Within r²SCAN+rVV10, a gain peak (mostly the rock of CH3 bonded to C; the lower in wavenumber of 2 such) in the infrared difference spectrum (after less before, reacting groups only, field normal to the surface, 20 cm-1 line width) of the step O-SiMe3* + [AlMe2(OiPr)]2 → O-Al2Me3(OiPr)2* + SiMe4 (earlier: SiMe3(NMe2) binds at O-H and loses NMe2 as HNMe2) on Q³ α-cristobalite SiO₂(101) surface (4.9 SiOH nm⁻²) (1.6 nm² cell) (remark: such values missed their lab check in r2SCAN+rVV10; the product may have lower forms) is found to have a harmonic vibrational wavenumber ν̃ of 1129 cm^-1.